{"formula": "Sc2CoAs (110)", "sg": "Amm2", "case": "7.8-Å-thick slab", "xc": "GGA-PBEsol", "ionization potential [eV]": 3.59}
{"formula": "In2AlN3", "sg": "I-4m2", "case": "(100) surface, 6.7 Å film", "xc": "HSE", "ionization potential [eV]": 5.76}
{"formula": "Fe2GeO5", "sg": "Cmcm", "case": "(001) surface, 14.2 Å film", "xc": "r²SCAN", "ionization potential [eV]": 6.46}
{"formula": "In4GaAs4Sb (100)", "sg": "Imm2", "case": "8.6-Å-thick slab", "xc": "r²SCAN+D3(BJ)", "ionization potential [eV]": 4.86}
{"formula": "Mg4CdTe5", "sg": "R3m", "case": "(11-20) surface, 6.8 Å film", "xc": "vdW-DF-C09", "ionization potential [eV]": 5.61}
{"formula": "Mg3SSe2 (100)", "sg": "Immm", "case": "5.7-Å-thick slab", "xc": "HSEsol", "ionization potential [eV]": 5.17}
{"formula": "Mg2ZnS2Se (110)", "sg": "Cmc21", "case": "6.0-Å-thick slab", "xc": "r²SCAN", "ionization potential [eV]": 6.54}
{"formula": "RbPbTlBr6 (11-20)", "sg": "P312", "case": "3.8-Å-thick slab", "xc": "GGA-PBEsol", "ionization potential [eV]": 6.49}
{"formula": "Mg2Cd3Se2Te3 (100)", "sg": "Imm2", "case": "8.9-Å-thick slab", "xc": "GGA-PBEsol", "remark": "doubtful: the cells may differ in a second way, such as a distortion that only some of them made, so their differences needn't come from the stated change", "ionization potential [eV]": 5.54}
{"formula": "WSTe", "case": "sheet", "xc": "GGA-PBEsol", "ionization potential [eV]": 5.00}
{"formula": "SrAuSbTe3 (010)", "sg": "P21/m", "case": "8.8-Å-thick slab", "xc": "GGA-PBEsol", "ionization potential [eV]": 4.62}
{"formula": "Pb5S2I6", "sg": "C2/m", "case": "nanosheet, 1 layer thick", "xc": "HSE", "ionization potential [eV]": 6.40}
{"formula": "germanium(IV) oxide (010)", "sg": "Cc", "case": "8.9-Å-thick slab", "xc": "GGA-PBEsol", "remark": "doubtful: the cell isn't fully relaxed", "ionization potential [eV]": 8.24}
{"formula": "CuGaOS", "sg": "P21/c", "case": "(110) surface, 8.9 Å film", "xc": "rMS-RPBEl", "ionization potential [eV]": 5.00}
{"formula": "Bi2S2Te", "sg": "R-3m", "case": "nanosheet, 3 layers thick", "xc": "optB86b-vdW", "ionization potential [eV]": 6.32}
{"formula": "VSnS4", "sg": "C2/m", "case": "nanosheet, 2 layers thick", "xc": "HSE06+D3(BJ)", "ionization potential [eV]": 6.67}